crystal & space group & case & theory & E_vac − E_F [eV] & measured \\
\hline
CdIn(110) surface & P4/nmm, tetragonal & 8.9 Å thick film & PW91 & 3.8 & - \\
VS₂ & R3̄m, rhombohedral & 2D form, thickness 1 layer & r²SCAN & 5.6 & - \\
CsCl-type FeAl(110) surface & - & 6.2 Å thick film & LDA & 5.0 & - \\
VO₂(R) & - & (100) face, 4.5 Å thick film & PBE & 5.3 & VO2 (P21/c): work function = 4.81 eV \\